Relaxed structures from a DFT study of Al on Sc's site next to F on O's site in Sc2O3 (Ia-3)

They can include metastable forms, forms that only their symmetry keeps from distorting, and reference structures, such as a clean host or a free molecule. Many lattices were held, and may come from another functional. Learned potentials proposed many of the starting structures, and made any amorphous part.

A supercell with the defect (1 Al, 1 F, 47 O and 31 Sc atoms, net moment 1 μB), relaxed in r2SCAN:
80
Lattice="0 9.8337 0 0 0 -9.8337 -9.8337 0 0" pbc="T T T"
Sc -2.446 2.084 -9.818
Sc -7.393 2.787 -9.82
Sc -4.889 4.901 -9.83
Sc -4.93 9.832 -9.826
Al -0.054 0.108 -9.746
O -1.305 8.628 -9.002
O -6.295 1.289 -8.894
O -3.498 3.617 -8.874
O -8.429 6.243 -8.87
O -0.845 1.332 -8.57
O -8.889 3.551 -8.551
O -8.607 9.023 -8.606
O -1.277 5.911 -8.45
O -3.958 6.319 -8.539
O -5.883 8.431 -8.548
O -3.608 0.931 -8.44
O -6.201 3.967 -8.435
Sc -9.821 7.418 -7.771
Sc -4.908 2.464 -7.719
Sc -7.05 0.004 -7.405
Sc -7.725 4.925 -7.378
Sc -2.798 4.934 -7.377
Sc -2.08 9.822 -7.388
Sc -9.816 2.449 -7.039
Sc -4.921 7.374 -7.025
O -8.543 0.92 -6.293
O -1.291 3.953 -6.342
O -6.206 5.86 -6.299
O -3.621 8.896 -6.31
O -5.862 1.388 -6.209
O -3.981 3.535 -6.2
O -8.898 6.331 -6.231
O -0.932 8.446 -6.227
O -1.387 1.279 -5.873
O -8.441 3.617 -5.88
O -6.326 8.551 -5.864
O -3.526 6.212 -5.847
Sc -0.008 4.899 -4.954
Sc -7.367 2.126 -4.92
Sc -2.463 2.8 -4.925
Sc -4.929 4.916 -4.901
Sc -7.376 7.016 -4.92
Sc -2.456 7.731 -4.911
Sc -4.913 9.831 -4.921
Sc -0.007 9.826 -4.898
O -3.524 1.285 -3.969
O -6.307 3.631 -3.975
O -1.379 6.192 -3.985
O -8.428 8.535 -3.88
O -8.894 1.4 -3.609
O -0.952 3.497 -3.634
O -8.545 5.779 -3.629
O -5.871 6.32 -3.607
O -3.974 8.445 -3.619
O -6.216 0.947 -3.512
O -3.629 3.977 -3.523
O -1.285 8.891 -3.529
Sc -4.918 2.482 -2.801
Sc -9.802 7.268 -2.828
Sc -7.721 0.074 -2.472
Sc -2.11 4.899 -2.462
Sc -7.066 4.986 -2.396
Sc -2.79 9.82 -2.438
Sc -0.029 2.428 -2.067
Sc -4.919 7.367 -2.093
O -8.55 3.903 -1.4
O -3.608 5.858 -1.395
O -6.291 8.893 -1.389
O -1.251 0.837 -1.268
O -3.958 1.395 -1.283
O -5.869 3.518 -1.277
O -0.962 6.316 -1.301
F -9.176 8.634 -1.222
O -1.394 3.611 -0.944
O -6.217 6.208 -0.868
O -3.564 8.547 -0.933
O -8.549 1.209 -0.828
Sc -9.787 4.964 -0.048
Sc -2.443 7.052 -0.009
Sc -7.393 7.699 -0.032

A supercell with the defect (1 Al, 1 F, 47 O and 31 Sc atoms, net moment 1 μB), relaxed in HSE06:
80
Lattice="0 9.8337 0 0 0 -9.8337 -9.8337 0 0" pbc="T T T"
Sc -2.448 2.084 -9.821
Sc -7.391 2.79 -9.818
Sc -4.886 4.9 -9.829
Sc -4.932 9.833 -9.826
Al -0.055 0.113 -9.743
O -1.308 8.626 -8.995
O -6.292 1.291 -8.89
O -3.499 3.616 -8.87
O -8.43 6.243 -8.866
O -0.85 1.334 -8.569
O -8.888 3.556 -8.55
O -8.604 9.017 -8.608
O -1.277 5.912 -8.454
O -3.953 6.317 -8.538
O -5.884 8.435 -8.546
O -3.607 0.934 -8.443
O -6.2 3.965 -8.435
Sc -9.822 7.418 -7.773
Sc -4.908 2.464 -7.716
Sc -7.05 0.005 -7.406
Sc -7.723 4.925 -7.377
Sc -2.797 4.933 -7.376
Sc -2.081 9.822 -7.387
Sc -9.815 2.45 -7.039
Sc -4.92 7.374 -7.025
O -8.542 0.923 -6.29
O -1.292 3.95 -6.339
O -6.206 5.862 -6.295
O -3.62 8.892 -6.308
O -5.864 1.387 -6.208
O -3.978 3.537 -6.2
O -8.895 6.329 -6.235
O -0.934 8.448 -6.23
O -1.385 1.281 -5.877
O -8.442 3.615 -5.885
O -6.324 8.551 -5.868
O -3.527 6.211 -5.849
Sc -0.009 4.899 -4.957
Sc -7.367 2.128 -4.918
Sc -2.463 2.799 -4.924
Sc -4.93 4.915 -4.9
Sc -7.376 7.016 -4.921
Sc -2.455 7.729 -4.911
Sc -4.913 9.831 -4.921
Sc -0.007 9.824 -4.9
O -3.525 1.285 -3.966
O -6.306 3.631 -3.971
O -1.376 6.19 -3.983
O -8.431 8.533 -3.884
O -8.892 1.395 -3.607
O -0.954 3.498 -3.633
O -8.547 5.779 -3.64
O -5.875 6.318 -3.603
O -3.972 8.446 -3.619
O -6.217 0.95 -3.513
O -3.63 3.974 -3.525
O -1.286 8.887 -3.535
Sc -4.921 2.484 -2.8
Sc -9.795 7.261 -2.825
Sc -7.72 0.071 -2.476
Sc -2.111 4.898 -2.463
Sc -7.074 4.996 -2.393
Sc -2.79 9.818 -2.44
Sc -0.026 2.43 -2.066
Sc -4.918 7.366 -2.094
O -8.551 3.906 -1.395
O -3.605 5.861 -1.393
O -6.294 8.89 -1.386
O -1.254 0.844 -1.268
O -3.957 1.392 -1.285
O -5.872 3.523 -1.276
O -0.965 6.311 -1.302
F -9.177 8.643 -1.228
O -1.392 3.61 -0.946
O -6.206 6.209 -0.865
O -3.569 8.546 -0.936
O -8.548 1.216 -0.832
Sc -9.789 4.965 -0.047
Sc -2.444 7.051 -0.011
Sc -7.389 7.687 -0.035

A supercell with the defect (1 Al, 1 F, 47 O and 31 Sc atoms, net moment 1 μB), relaxed in PBEsol:
80
Lattice="0 9.8337 0 0 0 -9.8337 -9.8337 0 0" pbc="T T T"
Sc -4.925 0.002 -9.826
Sc -2.447 2.083 -9.821
Sc -7.392 2.791 -9.819
Sc -4.893 4.904 -9.83
Al -0.052 0.11 -9.743
O -1.306 8.627 -8.996
O -6.291 1.289 -8.889
O -3.502 3.618 -8.874
O -8.428 6.249 -8.869
O -0.853 1.341 -8.567
O -8.884 3.554 -8.551
O -8.6 9.018 -8.598
O -1.279 5.913 -8.453
O -3.962 6.314 -8.538
O -5.882 8.435 -8.543
O -3.607 0.936 -8.444
O -6.201 3.965 -8.438
Sc -9.824 7.414 -7.773
Sc -4.908 2.466 -7.724
Sc -7.043 0.009 -7.396
Sc -7.731 4.925 -7.378
Sc -2.803 4.934 -7.379
Sc -2.076 9.824 -7.388
Sc -9.817 2.455 -7.034
Sc -4.919 7.372 -7.016
O -8.543 0.926 -6.291
O -1.29 3.954 -6.336
O -6.207 5.861 -6.295
O -3.622 8.896 -6.308
O -5.863 1.387 -6.208
O -3.979 3.538 -6.201
O -8.897 6.324 -6.228
O -0.935 8.449 -6.228
O -1.386 1.282 -5.877
O -8.441 3.618 -5.88
O -6.322 8.55 -5.864
O -3.53 6.213 -5.85
Sc -7.368 2.12 -4.919
Sc -2.461 2.806 -4.925
Sc -4.929 4.914 -4.903
Sc -0.006 4.898 -4.949
Sc -7.378 7.01 -4.918
Sc -2.461 7.739 -4.916
Sc -4.913 9.832 -4.92
Sc -0.008 9.83 -4.9
O -3.528 1.286 -3.968
O -6.305 3.628 -3.974
O -1.383 6.192 -3.989
O -8.436 8.533 -3.886
O -8.891 1.396 -3.61
O -0.953 3.501 -3.635
O -8.548 5.791 -3.617
O -5.873 6.313 -3.606
O -3.975 8.447 -3.62
O -6.217 0.947 -3.515
O -3.63 3.974 -3.527
O -1.289 8.89 -3.536
Sc -4.917 2.481 -2.808
Sc -9.826 7.274 -2.849
Sc -7.721 0.068 -2.476
Sc -2.107 4.896 -2.461
Sc -7.054 4.974 -2.399
Sc -2.798 9.821 -2.441
Sc -0.027 2.428 -2.065
Sc -4.921 7.366 -2.088
O -8.546 3.897 -1.398
O -3.612 5.86 -1.392
O -6.286 8.893 -1.381
O -1.252 0.839 -1.272
O -3.956 1.392 -1.285
O -5.868 3.521 -1.278
O -0.964 6.313 -1.307
F -9.149 8.604 -1.224
O -1.393 3.61 -0.95
O -6.23 6.209 -0.877
O -3.566 8.547 -0.936
O -8.543 1.204 -0.836
Sc -9.783 4.967 -0.053
Sc -2.444 7.046 -0.009
Sc -7.374 7.715 -0.004

A supercell with the defect (1 Al, 1 F, 47 O and 31 Sc atoms, net moment 1 μB), relaxed in RPBE:
80
Lattice="0 9.8337 0 0 0 -9.8337 -9.8337 0 0" pbc="T T T"
Sc -4.929 0 -9.826
Sc -2.447 2.086 -9.819
Sc -7.393 2.785 -9.82
Sc -4.888 4.9 -9.83
Al -0.054 0.112 -9.742
O -1.317 8.634 -9.002
O -6.302 1.285 -8.895
O -3.488 3.622 -8.875
O -8.42 6.244 -8.873
O -0.847 1.348 -8.573
O -8.892 3.546 -8.556
O -5.882 8.423 -8.551
O -8.609 9.026 -8.593
O -3.961 6.328 -8.543
O -3.612 0.929 -8.433
O -6.197 3.97 -8.427
O -1.273 5.909 -8.443
Sc -9.82 7.419 -7.77
Sc -4.908 2.465 -7.718
Sc -7.051 0.004 -7.402
Sc -7.725 4.926 -7.38
Sc -2.796 4.937 -7.377
Sc -2.082 9.821 -7.388
Sc -9.815 2.451 -7.039
Sc -4.921 7.373 -7.025
O -1.287 3.954 -6.351
O -8.547 0.917 -6.298
O -6.202 5.857 -6.306
O -3.626 8.899 -6.319
O -5.858 1.396 -6.204
O -3.985 3.528 -6.196
O -8.901 6.339 -6.226
O -0.93 8.438 -6.223
O -1.395 1.276 -5.871
O -8.43 3.621 -5.88
O -6.336 8.556 -5.861
O -3.519 6.208 -5.844
Sc -0.009 4.898 -4.956
Sc -7.366 2.127 -4.918
Sc -2.463 2.799 -4.927
Sc -4.93 4.915 -4.901
Sc -7.376 7.016 -4.919
Sc -2.458 7.733 -4.913
Sc -4.913 9.831 -4.921
Sc -0.006 9.826 -4.899
O -3.514 1.28 -3.971
O -6.317 3.636 -3.974
O -1.389 6.187 -3.993
O -8.42 8.535 -3.884
O -8.896 1.406 -3.613
O -0.948 3.488 -3.639
O -8.549 5.775 -3.618
O -5.868 6.327 -3.609
O -3.979 8.437 -3.623
O -6.21 0.945 -3.504
O -3.633 3.98 -3.516
O -1.281 8.891 -3.523
Sc -4.917 2.483 -2.801
Sc -9.809 7.266 -2.838
Sc -7.718 0.074 -2.474
Sc -2.11 4.897 -2.462
Sc -7.064 4.985 -2.393
Sc -2.79 9.82 -2.439
Sc -0.032 2.426 -2.07
Sc -4.92 7.368 -2.092
O -8.552 3.9 -1.411
O -3.613 5.856 -1.402
O -6.284 8.896 -1.396
O -1.247 0.834 -1.279
O -3.96 1.403 -1.28
O -5.864 3.509 -1.271
O -0.96 6.325 -1.302
F -9.173 8.606 -1.216
O -1.403 3.615 -0.943
O -6.23 6.205 -0.864
O -3.558 8.551 -0.93
O -8.537 1.2 -0.826
Sc -9.782 4.969 -0.055
Sc -2.443 7.053 -0.007
Sc -7.39 7.706 -0.028
